First-principles data

formula; space group; case; method; remark; result
WMoS4; P-6m2; -1.5% biaxial strain in the (0001) plane; GFN1-xTB (tight binding); doubtful: it relaxed to a cell whose proportions differ from the given one's by over 8%; "hole effective mass (harmonic mean over directions) 0.808 m₀; strain energy per atom 5.366 meV/atom; average in-plane stress (σxx + σyy)/2 (tensile > 0) -3.394 GPa"
Li2V3SeO8; R-3m; -; PBE+U; -; "length of lattice vector a 5.994 Å; c-axis lattice parameter 14.92 Å"
In2NSb; P3m1; -; r2SCAN; doubtful; density of states N(E) averaged over approximately EF ± 0.4 eV 0.265 states/eV per atom
InGaSSe; P3m1; +3% biaxial strain in the (0001) plane, other dimensions held; PBE+D3(BJ); -; "hole effective mass (harmonic mean over directions) 0.185 m₀; strain energy per atom 13.36 meV/atom; average in-plane stress (σxx + σyy)/2 (tensile > 0) 2.823 GPa"
MgAg2; Cmcm; at 4 GPa; EAM (force field); -; V/N 17.8 Å³/atom
Na5InSe2S2; P21; +0.5% uniaxial strain along [001]; PBEsol; -; "length of lattice vector a 6.806 Å; b-axis lattice constant 9.070 Å; c-axis lattice parameter 7.937 Å; crystal density 3.063 g cm⁻³; mean nearest-neighbour (NN) spacing 2.662 Å; min. Na–1NN distance 2.716 Å"
In2AlGaS6; Cm; -; MACE-MPA-0+D3(BJ) (machine-learned potential); -; B0 61 GPa
Nb2Se3Te; -; sheet; rSCAN; -; density of states N(E) averaged over approximately EF ± 0.2 eV 0.785 states/eV per atom